Simulation summary

formula	case	theory	remark	titanium 2p3/2 electron binding energy below the Fermi level after calibration against a single experimental peak [eV]
pristine C54 TiSi2(001)	surface Ti atom (bonded to 6 Si, and to O of the adsorbate; 0.2 Å below the adsorbate-free surface's top heavy atom) beside reacted O2 (split into 2 × O (on Si and Ti)), coverage 0.64 per nm²	PBEsol ΔSCF on r2SCAN+rVV10 geometries	its lab check passed, but had no case like this; the thin slab distorts; the surface is metastable, as it has a lower form; its calibration, in a metal, may not carry over; other products may be lower	453.57
clean (100) surface of TiN	surface Ti atom (bonded to H and 5 N; 0.1 Å above the adsorbate-free surface's top heavy atom) beside reacted HCl (split into Cl (on Ti) and H (on Ti)), coverage 0.86 per nm²	RPBE ΔSCF on r2SCAN+rVV10 geometries	its lab check passed, but had no case like this; its calibration, in a metal, may not carry over; other products may be lower	454.95